GW (G₀W₀@PBE) gives GaInSe2 (space group Pmn2_1, No. 31) a calculated electronic band gap of 1.2 eV.
SevenNet-l3i5 (machine-learned potential) predicts that GeMoSi (space group I4mm, No. 107) has a Voigt–Reuss–Hill shear modulus of 84.82 GPa, a Hill Young's modulus EH of 223.1 GPa, a c11 of 276.8 GPa, a c12 of 211.2 GPa, a c13 of 104.9 GPa and a c33 of 418.4 GPa.
DFT-LDA gives a sheet of GeSSe (two layers, turned 180°, S over S) a bilayer E_bind per unit area of 0.203 J m-2.
DFT-LDA predicts that wolframite-type ScNbO4 (space group P2/c) has a formation enthalpy of -3.5 eV/atom.
MACE-MPA-0 (machine-learned potential) predicts that Br3Cl3LaY (space group P3, No. 143) (m/n superlattice, m = 2, n = 2) has a formation enthalpy of -2.3 eV/atom.
PET-OMat-S (machine-learned potential) gives TaWCN (space group P3m1) (1 + 1 superlattice) a Voigt–Reuss–Hill shear modulus of 63.80 GPa, a Hill Young's modulus EH of 175.5 GPa, a c11 of 277.6 GPa, a c12 of 174.0 GPa, a c13 of 206.4 GPa and a c33 of 476.1 GPa.
LDA (VWN) predicts that a sheet of zirconium ditelluride (2L, parallel, top-layer Te over bottom-layer Zr) has an electronic DOS in a window of about ±0.2 eV centered on the Fermi energy of 0.329 states/eV per atom.
PET-MAD-S 1.6 (machine-learned potential) predicts that Ag5CuInSn (space group Pm, No. 6) (m/n superlattice, m = 2, n = 2) has a formation enthalpy of 0.0 eV/atom.